Calculated properties

Calculations on inward diffusion of H at the Si/Ti-terminated C54-TiSi2(131) surface (axes a < b < c, 1.4 H atoms/nm², from its most stable site up to 2.15 Å deep to that 2.15 to 4.3 Å deep, no tunneling) with rev-vdW-DF2 + harmonic transition-state theory (remark: not checked against measurements) yield a log₁₀ rate constant (s⁻¹) at 200 °C of 10.0, a log₁₀ rate constant (s⁻¹) at 300 °C of 10.6 and a log₁₀ rate constant (s⁻¹) at 400 °C of 11.0.

Calculations on outward sulfur transport at the (110)-oriented tantalum surface (1.6 S atoms/nm², from its most stable site up to 2.15 Å deep to that on the surface) with RPBE + harmonic transition-state theory on rescaled rev-vdW-DF2 geometries and vibrations (remark: not checked against measurements; a host atom moved far off its site; the saddle leads to a state with a displaced host atom) yield a log₁₀ rate constant (s⁻¹) at 200 °C of 10.4, a log₁₀ rate constant (s⁻¹) at 300 °C of 10.9 and a log₁₀ rate constant (s⁻¹) at 400 °C of 11.2.

Calculations on outward hopping of S atoms at the stepped (10-15) facet of Ru (1.0 S atoms/nm², from its most stable site up to 2.15 Å deep to that on the surface) with rev-vdW-DF2 + harmonic transition-state theory (remark: not checked against measurements; a host atom moved far off its site; metastable, as a structure with a displaced host atom lies lower; the saddle leads to a state with a displaced host atom) yield a log₁₀ rate constant (s⁻¹) at 200 °C of 5.2, a log₁₀ rate constant (s⁻¹) at 300 °C of 6.5 and a log₁₀ rate constant (s⁻¹) at 400 °C of 7.5.

With BEEF-vdW + harmonic transition-state theory on rescaled rev-vdW-DF2 geometries and vibrations, we obtain for outward fluorine transport at the (110)-oriented rhodium surface (1.6 F atoms/nm², from its most stable site 2.15 to 4.3 Å deep to that up to 2.15 Å deep) (remark: not checked against measurements) a log₁₀ rate constant (s⁻¹) at 200 °C of 12.8, a log₁₀ rate constant (s⁻¹) at 300 °C of 12.9 and a log₁₀ rate constant (s⁻¹) at 400 °C of 12.9.

With rev-vdW-DF2 + harmonic transition-state theory, we obtain for outward diffusion of O at the Ni/Si-terminated NiSi(010) surface (axes b < a < c, the most weakly bound atom of an adsorbed layer of 10.4 O atoms/nm² (6 per cell), with the others left on the surface, from its most stable site up to 2.15 Å deep to that on the surface) (remark: not checked against measurements; a whole plane shifted sideways, so it may depend on the slab's size; metastable, as a structure with another adatom moved lies lower) a log₁₀ rate constant (s⁻¹) at 200 °C of 1.5, a log₁₀ rate constant (s⁻¹) at 300 °C of 3.5 and a log₁₀ rate constant (s⁻¹) at 400 °C of 4.9.

Calculations on inward diffusion of S at the ferromagnetic Co(0001) surface (2.1 S atoms/nm², from its most stable site on the surface to that 2.15 to 4.3 Å deep) with rev-vdW-DF2 + harmonic transition-state theory (remark: not checked against measurements; the saddle leads to a state with a displaced host atom) yield a log₁₀ rate constant (s⁻¹) at 200 °C of -38.1, a log₁₀ rate constant (s⁻¹) at 300 °C of -29.2 and a log₁₀ rate constant (s⁻¹) at 400 °C of -23.0.

Calculations on diffusion of subsurface C toward the Al/Ru-terminated RuAl(110) surface (1.3 C atoms/nm², from its most stable site 2.15 to 4.3 Å deep to that up to 2.15 Å deep) with RPBE + harmonic transition-state theory on rescaled rev-vdW-DF2 geometries and vibrations (remark: not checked against measurements) yield a log₁₀ rate constant (s⁻¹) at 200 °C of -0.5, a log₁₀ rate constant (s⁻¹) at 300 °C of 1.9 and a log₁₀ rate constant (s⁻¹) at 400 °C of 3.6.

Calculations on the reaction Si-H + NH3 → Si-NH2 + H2 of one molecule with one Si-H bond in silicon-rich amorphous SiN:H network in which H makes up 13% of the atoms (Si52N56H16 cell) (at one 1.48 Å bond picked for a low transition state, with the attacked Si bonded to 1 H and 3 N, and the leaving H to 1 Si) with transition-state theory on r2SCAN+rVV10 (remark: not checked against measurements; the glass is a bond-switching model; other bonds change too; may be several orders of magnitude too high; includes the molecule's move from another atom, where it may react more easily; rough, as the saddle's unstable mode wasn't resolved; a higher saddle may lie on the way; no tunnelling or back reaction) yield a log10(k/s⁻¹) at 25 °C, with the molecule already next to the bond of -8.5.

With RPBE + harmonic transition-state theory on rescaled rev-vdW-DF2 geometries and vibrations, we obtain for O ingress at the Si-terminated (10-12) face of TaSi2 (the most weakly bound atom of an adsorbed layer of 9.8 O atoms/nm² (10 per cell), with the others left on the surface, from its most stable site on the surface to that up to 2.15 Å deep) (remark: not checked against measurements; metastable, as a structure with one of the layer's atoms under the surface lies lower; a whole plane shifted sideways, so it may depend on the slab's size) a log₁₀ rate constant (s⁻¹) at 200 °C of -10.0, a log₁₀ rate constant (s⁻¹) at 300 °C of -6.0 and a log₁₀ rate constant (s⁻¹) at 400 °C of -3.2.

With rev-vdW-DF2 + harmonic transition-state theory, we obtain for diffusion of subsurface S toward the Si/Ti-terminated Ti5Si3(0001) surface (2.1 S atoms/nm², from its most stable site up to 2.15 Å deep to that on the surface) (remark: not checked against measurements) a log₁₀ rate constant (s⁻¹) at 200 °C of -16.4, a log₁₀ rate constant (s⁻¹) at 300 °C of -11.3 and a log₁₀ rate constant (s⁻¹) at 400 °C of -7.7.

With r2SCAN+rVV10 + harmonic transition-state theory on rescaled rev-vdW-DF2 geometries and vibrations, we obtain for H out-diffusion at Si-terminated ZrSi2(021) (axes c < a < b, 1.6 H atoms/nm², from its most stable site up to 2.58 Å deep to that on the surface, no tunneling) (remark: not checked against measurements; almost no barrier, so only a formal rate) a log₁₀ rate constant (s⁻¹) at 200 °C of 12.9, a log₁₀ rate constant (s⁻¹) at 300 °C of 12.9 and a log₁₀ rate constant (s⁻¹) at 400 °C of 12.9.

With r2SCAN+rVV10 + harmonic transition-state theory on rescaled rev-vdW-DF2 geometries and vibrations, we obtain for B migration toward the interior of iridium at its stepped (211) surface (1.4 B atoms/nm², from its most stable site on the surface to that up to 2.15 Å deep) (remark: not checked against measurements; the saddle leads to a state with a displaced host atom) a log₁₀ rate constant (s⁻¹) at 200 °C of -6.5, a log₁₀ rate constant (s⁻¹) at 300 °C of -3.0 and a log₁₀ rate constant (s⁻¹) at 400 °C of -0.6.

Calculations on inward diffusion of B at the W(110) surface (1.8 B atoms/nm², from its most stable site up to 2.15 Å deep to that 2.15 to 4.3 Å deep) with BEEF-vdW + harmonic transition-state theory on rescaled rev-vdW-DF2 geometries and vibrations (remark: not checked against measurements) yield a log₁₀ rate constant (s⁻¹) at 200 °C of -14.6, a log₁₀ rate constant (s⁻¹) at 300 °C of -9.8 and a log₁₀ rate constant (s⁻¹) at 400 °C of -6.4.

Calculations on P diffusion toward the bulk at the Mo/Si-terminated (110) face of MoSi2 in its tetragonal form (1.9 P atoms/nm², from its most stable site on the surface to that 2.15 to 4.3 Å deep) with RPBE + harmonic transition-state theory on rescaled rev-vdW-DF2 geometries and vibrations (remark: not checked against measurements; a lower route may have been missed; the saddle leads to a state with a displaced host atom) yield a log₁₀ rate constant (s⁻¹) at 200 °C of -60.9, a log₁₀ rate constant (s⁻¹) at 300 °C of -48.1 and a log₁₀ rate constant (s⁻¹) at 400 °C of -39.1.

Calculations on the reaction W-O + H2S → W-SH + H-O of one molecule with one W-O bond in amorphous-phase WO3 (at one 1.7 Å bond picked for a low product, with the attacked W bonded to 4 O, and the leaving O to 1 W) with transition-state theory on r2SCAN+rVV10 (remark: not checked against measurements; a learned potential made the glass; other bonds change too; its cells are open ones, with large voids; the search is unsure in glasses with a metal; the attacked bond doesn't fully break; no tunnelling or back reaction) yield a log10(k/s⁻¹) at 400 °C, with the molecule already next to the bond of 7.5, a log10 of the rate in s⁻¹, normalized per bond, at the equilibrium gas loading for 1 bar and 400 °C of 1.9, a log10(k/s⁻¹) at 900 °C, with the molecule already next to the bond of 9.6 and a log10 of the rate in s⁻¹, normalized per bond, at the equilibrium gas loading for 1 bar and 900 °C of 3.6.

Calculations on N migration at Mo(100) (toward the bulk) (the most weakly bound atom of an adsorbed layer of 5.0 N atoms/nm² (4 per cell), with the others left on the surface, from its most stable site up to 2.15 Å deep to that 2.15 to 4.3 Å deep) with rev-vdW-DF2 + harmonic transition-state theory (remark: not checked against measurements) yield a log₁₀ rate constant (s⁻¹) at 200 °C of -5.5, a log₁₀ rate constant (s⁻¹) at 300 °C of -2.3 and a log₁₀ rate constant (s⁻¹) at 400 °C of 0.0.

With transition-state theory on r2SCAN+rVV10, we obtain for the reaction C=C + NH3 → C(NH2)-CH of one molecule with one C=C bond in hydrogenated amorphous carbon (a-C:H, 36 at.% H, C96H54 cell) (at one 1.35 Å bond picked for a low transition state and for a low product, with the attacked C bonded to 1 H and 2 C, and the double bond's other C to 1 H and 2 C at angles of 118° and 126° to the bond) (remark: not checked against measurements; the glass is a bond-switching model; may be several orders of magnitude too high; no tunnelling or back reaction) a log10(k/s⁻¹) at 25 °C, with the molecule already next to the bond of -22.5 and a log10 of the rate in s⁻¹, normalized per bond, at the equilibrium gas loading for 1 bar and 25 °C of -22.6.

With transition-state theory on r2SCAN+rVV10, we obtain for the reaction Se-Se + HCl → Se-Cl + H-Se of one molecule with one Se-Se bond in amorphous-phase As2Se3 (at one 2.36 Å bond picked for a low transition state, with the attacked Se bonded to 1 Se and 1 As, and the leaving Se to 1 Se and 1 As at an angle of 99° to the bond) (remark: not checked against measurements; a learned potential made the glass; other bonds change too; may be several orders of magnitude too high; the highest of 2 saddles; rough, as the saddle's unstable mode wasn't resolved; a higher saddle may lie on the way; no tunnelling or back reaction) a log10(k/s⁻¹) at 25 °C, with the molecule already next to the bond of 0.3 and a log10 of the rate in s⁻¹, normalized per bond, at the equilibrium gas loading for 1 bar and 25 °C of -10.9.

With BEEF-vdW + harmonic transition-state theory on rescaled rev-vdW-DF2 geometries and vibrations, we obtain for inward phosphorus diffusion at WSi2(112) (tetragonal phase, Si-terminated) (1.2 P atoms/nm², from its most stable site on the surface to that up to 2.15 Å deep) (remark: not checked against measurements; rough, as the saddle is mainly a motion of other atoms; the saddle leads to a state with a displaced host atom) a log₁₀ rate constant (s⁻¹) at 200 °C of -38.1, a log₁₀ rate constant (s⁻¹) at 300 °C of -29.3 and a log₁₀ rate constant (s⁻¹) at 400 °C of -23.0.

Calculations on the reaction Si-O + H2O → Si-OH + H-O of one molecule with one Si-O bond in amorphous-phase TiSi2O6 (at one 1.61 Å bond picked as typical, with the attacked Si bonded to 4 O, and the leaving O to 1 Si and 1 Ti at an angle of 139° to the bond) with transition-state theory on r2SCAN+rVV10 (remark: not checked against measurements; a learned potential made the glass; other bonds change too; may be several orders of magnitude too high; the search is unsure in glasses with a metal; the attacked bond doesn't fully break; a higher saddle may lie on the way; no tunnelling or back reaction) yield a log10(k/s⁻¹) at 25 °C, with the molecule already next to the bond of -12.4.

Calculations on O diffusion into the Co/Si-terminated CoSi2(110) surface (the most weakly bound atom of an adsorbed layer of 4.9 O atoms/nm² (4 per cell), with the others left on the surface, from its most stable site on the surface to that up to 2.15 Å deep) with BEEF-vdW + harmonic transition-state theory on rescaled rev-vdW-DF2 geometries and vibrations (remark: not checked against measurements) yield a log₁₀ rate constant (s⁻¹) at 200 °C of -18.3, a log₁₀ rate constant (s⁻¹) at 300 °C of -12.9 and a log₁₀ rate constant (s⁻¹) at 400 °C of -9.0.

With transition-state theory on r2SCAN+rVV10, we obtain for the reaction In-O + H2 → In-H + H-O of one molecule with one In-O bond in amorphous In2O3 (at one 2.05 Å bond picked for a low product, with the attacked In bonded to 5 O, and the leaving O to 3 In at angles of 100° and 141° to the bond) (remark: not checked against measurements; a learned potential made the glass; the search is unsure in glasses with a metal; reducing the cations instead may be far more favourable; the attacked bond doesn't fully break; no tunnelling or back reaction) a log10(k/s⁻¹) at 400 °C, with the molecule already next to the bond of 11.9, a log10 of the rate in s⁻¹, normalized per bond, at the equilibrium gas loading for 1 bar and 400 °C of -0.6, a log10(k/s⁻¹) at 900 °C, with the molecule already next to the bond of 12.3 and a log10 of the rate in s⁻¹, normalized per bond, at the equilibrium gas loading for 1 bar and 900 °C of 2.6.

Calculations on inward diffusion of O at the Si-terminated (011) facet of MnP-type RhSi (axes b < a < c, the most weakly bound atom of an adsorbed layer of 5.1 O atoms/nm² (4 per cell), with the others left on the surface, from its most stable site on the surface to that up to 2.15 Å deep) with r2SCAN+rVV10 + harmonic transition-state theory on rescaled rev-vdW-DF2 geometries and vibrations (remark: not checked against measurements; metastable, as a structure with a displaced host atom lies lower; the saddle leads to a state with a displaced host atom) yield a log₁₀ rate constant (s⁻¹) at 200 °C of -8.5, a log₁₀ rate constant (s⁻¹) at 300 °C of -4.7 and a log₁₀ rate constant (s⁻¹) at 400 °C of -2.1.

With BEEF-vdW + harmonic transition-state theory on rescaled rev-vdW-DF2 geometries and vibrations, we obtain for N ingress at the Al-terminated (100) face of NiAl (1.5 N atoms/nm², from its most stable site up to 2.15 Å deep to that 2.15 to 4.3 Å deep) (remark: not checked against measurements; run without spin, though it may be magnetic) a log₁₀ rate constant (s⁻¹) at 200 °C of 2.5, a log₁₀ rate constant (s⁻¹) at 300 °C of 4.3 and a log₁₀ rate constant (s⁻¹) at 400 °C of 5.6.

With transition-state theory on r2SCAN+rVV10, we obtain for the reaction Si-H + H2S → Si-SH + H2 of one molecule with one Si-H bond in a-Si:H with C_H = 10 at.% (simulation cell: H12Si108) (at one 1.49 Å bond picked as typical, with the attacked Si bonded to 1 H and 3 Si, and the leaving H to 1 Si) (remark: not checked against measurements; a learned potential made the glass; other bonds change too; may be several orders of magnitude too high; includes the molecule's move from another atom, where it may react more easily; no tunnelling or back reaction) a log10(k/s⁻¹) at 25 °C, with the molecule already next to the bond of 4.9.

Calculations on O migration at Pt(111) (toward the bulk) (the most weakly bound atom of an adsorbed layer of 10.6 O atoms/nm² (5 per cell), with the others left on the surface, from its most stable site on the surface to that up to 2.15 Å deep) with RPBE + harmonic transition-state theory on rescaled rev-vdW-DF2 geometries and vibrations (remark: not checked against measurements; the layer reconstructs the surface, and other reconstructions may be lower) yield a log₁₀ rate constant (s⁻¹) at 200 °C of -5.8, a log₁₀ rate constant (s⁻¹) at 300 °C of -2.5 and a log₁₀ rate constant (s⁻¹) at 400 °C of -0.2.

With transition-state theory on r2SCAN+rVV10, we obtain for the reaction Sn-O + H2 → Sn-H + H-O of one molecule with one Sn-O bond in amorphous-phase SnO2 (at one 2.05 Å bond picked for a low transition state, with the attacked Sn bonded to 5 O, and the leaving O to 3 Sn at angles of 102° and 131° to the bond) (remark: not checked against measurements; a learned potential made the glass; other bonds change too; the search is unsure in glasses with a metal; reducing the cations instead may be far more favourable; the H passes by way of another atom; the attacked bond doesn't fully break; no tunnelling or back reaction) a log10(k/s⁻¹) at 400 °C, with the molecule already next to the bond of 11.9, a log10 of the rate in s⁻¹, normalized per bond, at the equilibrium gas loading for 1 bar and 400 °C of 2.2, a log10(k/s⁻¹) at 900 °C, with the molecule already next to the bond of 12.2 and a log10 of the rate in s⁻¹, normalized per bond, at the equilibrium gas loading for 1 bar and 900 °C of 4.0.

With RPBE + harmonic transition-state theory on rescaled rev-vdW-DF2 geometries and vibrations, we obtain for migration of atomic fluorine into the Al-terminated (001) face of θ-phase CuAl2 (the most weakly bound atom of an adsorbed layer of 5.5 F atoms/nm² (4 per cell), with the others left on the surface, from its most stable site on the surface to that up to 2.15 Å deep) (remark: not checked against measurements; the saddle leads to a state with another adatom moved) a log₁₀ rate constant (s⁻¹) at 200 °C of -8.1, a log₁₀ rate constant (s⁻¹) at 300 °C of -4.5 and a log₁₀ rate constant (s⁻¹) at 400 °C of -2.0.

With RPBE + harmonic transition-state theory on rescaled rev-vdW-DF2 geometries and vibrations, we obtain for diffusion of subsurface H toward the Si/Ti-terminated TiSi(210) surface (axes b < c < a, 1.0 H atoms/nm², from its most stable site 2.15 to 4.3 Å deep to that up to 2.15 Å deep, no tunneling) (remark: not checked against measurements) a log₁₀ rate constant (s⁻¹) at 200 °C of 6.1, a log₁₀ rate constant (s⁻¹) at 300 °C of 7.4 and a log₁₀ rate constant (s⁻¹) at 400 °C of 8.2.

Calculations on H in-diffusion at the Ni-terminated δ-Ni2Si(100) surface (axes b < a < c, the most weakly bound atom of an adsorbed layer of 9.6 H atoms/nm² (5 per cell), with the others left on the surface, from its most stable site on the surface to that up to 2.15 Å deep, no tunneling) with r2SCAN+rVV10 + harmonic transition-state theory on rescaled rev-vdW-DF2 geometries and vibrations (remark: not checked against measurements; metastable, as a structure with two adatoms bonded lies lower) yield a log₁₀ rate constant (s⁻¹) at 200 °C of -1.1, a log₁₀ rate constant (s⁻¹) at 300 °C of 1.4 and a log₁₀ rate constant (s⁻¹) at 400 °C of 3.1.

With RPBE + harmonic transition-state theory on rescaled rev-vdW-DF2 geometries and vibrations, we obtain for inward diffusion of F at the N-terminated ε-TaN(10-11) surface (the most weakly bound atom of an adsorbed layer of 4.8 F atoms/nm² (4 per cell), with the others left on the surface, from its most stable site on the surface to that up to 2.15 Å deep) (remark: not checked against measurements; the saddle leads to a state with a displaced host atom) a log₁₀ rate constant (s⁻¹) at 200 °C of -32.3, a log₁₀ rate constant (s⁻¹) at 300 °C of -24.4 and a log₁₀ rate constant (s⁻¹) at 400 °C of -18.8.